Calculated properties

Al2 In3 N5 (Cm) by vdW-DF-C09 → ΔE_f -0.74 eV per atom
Hf1 O4 Ti1(001) surface (P2/c), slab thickness = 10.2 Å by PBE → ⟨d_NN⟩ 1.901 Å, slab thickness between the outermost nuclei 9.353 Å, separation of the closest pair of atoms 1.788 Å
NiAs-type PtSn (P63/mmc), Ni substituting for Pt, 1 in 16 by PBEsol → density of states N(E) averaged over approximately E_F ± 0.4 eV 0.354 states/eV per atom
TaW6 (Fmmm), (010) surface, 6.7 Å film by PBEsol → vacuum work function 4.95 eV
CoNiSi4 (R-3m), neutral Co-on-Ni antisite, 48-atom cell by r2SCAN → density of states N(E) averaged over approximately E_F ± 0.4 eV 0.196 states/eV per atom
Ge1 Si5 Sn2 (Pm) by PBE → atomic volume 24.3 Å³ per atom
W6MoN7 (P-6m2) by PET-MAD-S 1.6 (machine-learned potential) → bulk modulus B_0 338 GPa
Mo2 W1(010) surface (Fmmm), slab thickness = 6.7 Å by PBEsol → density of states N(E) averaged over approximately E_F ± 0.2 eV 0.902 states/eV per atom
Fe1 Mo1 Si2 (P2₁) by MACE-MPA-0 (machine-learned potential) → Hill-averaged shear modulus G_H 89.35 GPa, modulus of elasticity (Hill average) 228.4 GPa, Poisson's ratio ν_H in the Hill approximation 0.278, longitudinal wave speed c_L in a polycrystal 6.617 km/s, transverse wave speed c_T in a polycrystalline solid 3.668 km/s, Debye temperature from elastic constants 517.4 K
Cd3 S1 Se1 Te1 (Imm2) by PBEsol → directionally averaged hole effective mass (harmonic mean) 0.118 m0
O8 Sc1 Ta2 Y1 (P2), W replacing Ta (site 1 of 2), 1 of 4 replaced by PBEsol (remark: doubtful) → energy of substitution 3.67 eV
Ca2 Mg1 Si2 Sr1 (P2₁/c) by PW91 (remark: doubtful: it includes the strain energy of another functional's geometry) → ΔE_f -0.46 eV per atom